Calculated properties

Crystal & Space group & Method & Energy above hull [meV/atom] & Cohesive energy [eV/atom] & Density [g/cm³] \\
\hline
C12H12AgN3O3S & P-1, no. 2 & r²SCAN+rVV10 & 352 & 4.75 & 1.98 \\